ZrI3 (space group Pmmn)
functional: r2SCAN+rVV10
magnetization M: 0.00 μB per atom

ThPaSb (space group P4/nmm)
functional: PBE
magnetization M: 0.00 μB per atom

PdTe6Cl2 (space group P21/c)
functional: r2SCAN+rVV10
magnetization M: 0.00 μB per atom

GdZnPO (space group R-3m)
functional: HSE06
magnetization M: 0.00 μB per atom

Tl2Cu2SiSe4 (space group C2)
functional: r2SCAN+rVV10
magnetization M: 0.00 μB per atom

CrOF (space group P42/m)
functional: r2SCAN+U
magnetization M: 1.00 μB per atom

CoPd2Pt2 (space group I4/mmm)
functional: r²SCAN
remark: the magnetic order is undecided
magnetization M: 0.67 μB per atom

gamma-TeO2
functional: r²SCAN
magnetization M: 0.00 μB per atom

Co2Sc3F15 (space group Amm2)
functional: r2SCAN+U
magnetization M: 0.00 μB per atom

CoMnO3 (space group R-3)
functional: r2SCAN+rVV10
magnetization M: 0.00 μB per atom
expt.: saturation moment per atom = 0.14 μB (ilmenite, approximate, per formula unit)

KNiSnO4 (space group P2)
functional: r²SCAN
magnetization M: 0.00 μB per atom

GaTaO4 (space group Pnc2)
functional: r2SCANh
magnetization M: 0.00 μB per atom

Ni3PtS4 (space group P42/m)
functional: PBE
magnetization M: 0.00 μB per atom

Na3Sr3FeAs4 (space group P63mc)
functional: r²SCAN
magnetization M: 0.00 μB per atom

SrAgGe3 (space group I4mm)
functional: r²SCAN
magnetization M: 0.00 μB per atom

Ruddlesden-Popper Sr2HfO4
functional: PBE
magnetization M: 0.00 μB per atom